First-principles data

r2SCAN+rVV10 gives HfVAt6 (P-31m) a VB1–VB2 splitting in the spin channel of the VBM of 0.00 eV.

r2SCAN+U gives NiNb2Te2O10 (P-1, #2) a VB1–VB2 splitting in the spin channel of the VBM of 0.00 eV.

r2SCAN+U predicts that Ti2O3 (Cc, #9) has a VB1–VB2 splitting in the spin channel of the VBM of 0.17 eV.

DFT-r2SCAN predicts that K4ScNp3O12 (Im-3m, #229) has a VB1–VB2 splitting in the spin channel of the VBM of 0.51 eV.

r2SCAN+U predicts that knebelite (MnFeSiO4) has a VB1–VB2 splitting in the spin channel of the VBM of 0.00 eV.

r2SCAN+rVV10 predicts that KTcH2F8 (P-1) has a VB1–VB2 splitting in the spin channel of the VBM of 0.03 eV and an absolute energy difference between the majority- and minority-spin VBMs of 2.55 eV.

r2SCAN+U+rVV10 gives LiTl2MoCl6 (R-3m, #166) a VB1–VB2 splitting in the spin channel of the VBM of 0.00 eV.

r2SCAN+U gives Ca2MnWO6 (P21/c) a VB1–VB2 splitting in the spin channel of the VBM of 0.00 eV.

r2SCAN+rVV10 predicts that AgCuBrCl2 (P-1, #2) has a VB1–VB2 splitting in the spin channel of the VBM of 0.00 eV.

r2SCAN+U gives Sr4FeMoO8 (C2/m) a VB1–VB2 splitting in the spin channel of the VBM of 0.56 eV.

r2SCAN+U+rVV10 predicts that Cs2KMnCl6 (I4/mmm, #139) has a VB1–VB2 splitting in the spin channel of the VBM of 0.57 eV and an absolute energy difference between the majority- and minority-spin VBMs of 0.61 eV.

DFT-r2SCAN predicts that Rb2ZnF6 (Fm-3m) has a VB1–VB2 splitting in the spin channel of the VBM of 0.00 eV.

r2SCAN+rVV10 predicts that Na2TlSnBr6 (R3) has a VB1–VB2 splitting in the spin channel of the VBM of 1.03 eV.

DFT-r2SCAN predicts that Li2CeMnS4 (Imma, #74) has a VB1–VB2 splitting in the spin channel of the VBM of 0.00 eV.

r2SCAN+rVV10 gives C8H11ClCuN2O3S (P-1) a VB1–VB2 splitting in the spin channel of the VBM of 0.02 eV and an absolute energy difference between the majority- and minority-spin VBMs of 0.07 eV.

r2SCAN+U predicts that MnNbMoO6 (P42nm) has a VB1–VB2 splitting in the spin channel of the VBM of 0.26 eV.